First-principles data

corundum (Al2O3), Y-H pair (Y_Al–H_i), charge 0, spin 1/2, about C1 symmetry, nucleus: O with 4 Al at 1.86 to 1.98 Å and 1 H at 2.01 Å, 2.01 Å from the atom with the most spin by HSE (remark: this charge is never the stable one) -> smallest-magnitude principal value of the ¹⁷O hyperfine tensor -32.4 MHz, principal component of A(¹⁷O) with the second-largest magnitude -32.5 MHz, ¹⁷O principal hyperfine coupling constant (largest in magnitude) -63.2 MHz, A_iso^core(¹⁷O) 7.64 MHz
wurtzite GaN (P63mc), Ge on Ga's site next to Li on Ga's site, charge +1, spin 1, about C1 symmetry, nucleus: Ga with 4 N at 1.92 to 1.96 Å, 1.94 Å from the atom with the most spin by PBEsol on HSE06 geometries (remark: the isotropic part lacks core polarization) -> gallium-69 contact hyperfine constant -36.0 MHz, anisotropic part (A∥ − a_iso)/2 of the ⁶⁹Ga hyperfine interaction 0.76 MHz
amorphous SiO2 with 4.1 OH per nm², band of the rock of CH2 bonded to C and N (mixed with the rock of CH3 bonded to C; 2 modes per cell) at the reacting site after the step O-H* + SiMe3(NEt2) → O-SiMe2(NEt2)* + CH4, 1.5 nm² cell by r2SCAN+rVV10 (remark: not checked against measurements; one small patch, and a learned potential made the glass; the product may have lower forms) -> integrated IR absorption intensity per cell, polarised along the surface normal 3.4 km/mol
Si diffusion along the coincidence interface of Cu(111) with β-Si3N4(0001), matched at 9:1 surface cells, rotated by 0°, Si3N4 strained by -0.3% and -0.3% by RPBE (remark: the same calculation in r2SCAN missed its lab check; an idealized interface) -> activation energy Q for diffusion parallel to [-101], incl. any defect formation 1.67 eV, activation energy Q for diffusion parallel to [1-21], incl. any defect formation 1.67 eV
wurtzite polymorph of Al0.67Sc0.33N with As substituting for 2.08 of every 100 anions, stress-free, one Al32Sc16N47As SQS, most favourable unconstrained ferroelectric reversal path identified in a cell of 48 f.u. by HSE06 on r2SCAN+rVV10 geometries -> calculated band-gap energy (at the transition state) 3.48 eV
O at the Σ3 (112)[1-10] symmetric tilt grain boundary (coherent twin) in bcc W, interstitial dopant, areal concentration 8.13×10¹⁸ m⁻² by LAK + Landauer transport (remark: the same calculation in r2SCAN missed its lab check on pure metals' clean boundaries; may not be converged) -> segregation-induced change in GB specific resistance 0.6 fΩ m², Sharvin-corrected specific resistance 1.71 fΩ m², average electron reflection coefficient 55.6 %, G/A (Landauer) 0.3250 ×10¹⁵ S/m²
clean Ru(0001) surface, band of the antisymmetric N-C stretch of CH bonded to two C and N (mixed with the rock of CH3 bonded to C; one mode per cell) at the reacting site after the step SiH3(NiPr2) → SiH3* + NiPr2*, A_cell = 1.0 nm² by r2SCAN+rVV10 (remark: the product may have lower forms) -> average length of the stretching bonds 1.469 Å, longitudinal interatomic force constant (Cartesian IFC) of the bond 14.3 eV/Å², contribution of the assigned motion to the band 42 %
ordered Mg0.125Zn0.875Se (F-43m), Sb atom occupying a Se lattice site (SbSe), site 16e of an ordered alloy, 4 Zn neighbours, ⟨d⟩ = 2.47 Å by DD-RSH-CAM (remark: this method missed its lab check on levels) -> ZPL (e⁻ capture at q = 0) 1.73 eV, Franck-Condon shift d_FC for capture of an electron by a center of charge 0 0.45 eV, average phonon energy ⟨ħω⟩ for electron trapping at a defect of charge 0 23 meV, lower bound on the electron–phonon coupling strength (Huang–Rhys S) for electron capture at defect charge 0 19.4, classical energy barrier to non-radiative electron capture by the defect in charge state 0 0.91 eV, peak photon energy emitted if electron capture by the 0 charge state is radiative 1.28 eV
bare CoSi2(111), ending in a Si-Co-Si trilayer, Cl atom (bonded to Si of the surface) of reacted MoOCl4 (split into Cl2MoO (on Co and Si), Cl (on Si) and Cl (on Co and Si)), coverage 0.91 per nm² by RPBE ΔSCF on r2SCAN+rVV10 geometries (remark: not checked against measurements; other products may be lower) -> ΔBE(Cl 2p3/2) vs. Cl bonded to Mo in MoOCl4(g) (adsorbate-free surface work function Φ added) -2.25 eV
zinc-blende GaAs (F-43m), O on As's site next to interstitial H, net spin 1 μB at charge +1 and 0 μB at charge 0, in a metastable form at charge 0 by HSE (remark: one charge is never the lowest (negative U); it has rearranged away from the named sites) -> mass-weighted lattice relaxation ΔQ between the +1 and 0 charge states 10.18 amu^½ Å, maximum ionic displacement between the +1 and 0 charge states 0.79 Å
the reaction CH2C(O)CCHCHC* → CHC(O)CCHCHC* + H* on Pt(111) by optB88-vdW//rev-vdW-DF2 (remark: the same calculation in rev-vdW-DF2 missed its lab check) -> forward activation barrier from the adsorbed reactant 0.67 eV
transition state for conversion of SiH3N(CH3)2 and PH3 into CH3N(CH3)SiH2PH2 and H2 by homogeneous vapor-phase protonolysis, on the singlet potential energy surface by ωB97X-D3(BJ) -> incipient H–H bond length 1.05 Å, forming H···H Mayer bond order 0.37
AlN(0001) with NH2 (θ = 3/4) and NH3 (θ = 1/4) coadsorbed on separate top-layer Al atoms, surface N atom (bonded to 2 H, N and Al; donating an H bond to N; 0.2 Å below the adsorbate-free surface's top heavy atom; one of 2 alike) beside reacted ClF3 (split into ClF2 (with no bond to the surface) and F (on H)), surface concentration Γ = 1.00 nm⁻² by r2SCAN+rVV10 (remark: the slab has an unscreened polarization field; other products may be lower) -> distance from N to its nearest bonded H neighbour 1.01 Å, largest bonded N–H distance 1.23 Å, bond length d(N-N) 1.49 Å, N-Al bond distance 1.95 Å, H-bond distance between its own H and the accepting N atom 2.12 Å
β-Si3N4(0001) with 6.0 NH2 and 6.0 NH per nm², reaction N-H* + B(OEt)3 → N-B(OEt)2* + EtOH (first ligand exchange), 1.50 nm² cell by r2SCAN+rVV10 -> TS bond length of the new H-O bond 1.19 Å, TS bond length of the new B-N bond 1.57 Å, TS bond length of the scissile N-H bond 1.35 Å, TS bond length of the scissile B-O bond 1.70 Å, imaginary wavenumber of the transition state (lower limit) 1233 1/cm
180°-twisted heterobilayer of MgCl2 atop SnS2 with the stacking sequence AbC AcB, stacking listed bottom to top, anions in uppercase, layers strained to a common in-plane lattice constant by LDA (remark: not checked against measurements) -> valence band edge referenced to the upper vacuum level -6.714 eV, CBM energy referenced to the top-surface vacuum level -5.244 eV
Si0.5Ge0.5(100)-(2×1), with one H on each dimer atom, then modified (H replaced by Cl: 4.9 per nm²), recoil ejection of GeCl from the surface, kick along the outward normal to the group GeCl as a whole, which has 2 Ge-Ge and 1 Ge-Si bonds to the surface and whose Ge lies 2.06 Å below the highest atom, 1.22 nm² cell at 0 K by RPBE on r2SCAN geometries (remark: not checked against measurements) -> rigid separation energy of neutral GeCl from the surface (no atoms relaxed) 4.08 eV